GFN1-xTB (tight binding) gives InAlPAs (R3m) (remark: without LO-TO splitting) a highest zone-center phonon of 386 cm-1. DFT (PBEsol) gives Pb2 S1 Se1 (No. 166) a lattice constant a of 4.245 Å, a lattice constant c of 20.79 Å, a density of 8.069 g/cm³ and a mean distance to the nearest neighbour of 2.982 Å. DFT (PBEsol) predicts that an ultrathin sheet of S3 Se1 Ta1 W1 (+1% in-plane uniaxial strain perpendicular to the shortest lattice vector) (remark: doubtful) has a work function of 5.67 eV. DFT-LDA gives NiAs-type CrSb (uniaxial strain ε = +2% along [11-20]) a magnetic moment of 1.40 μB/atom.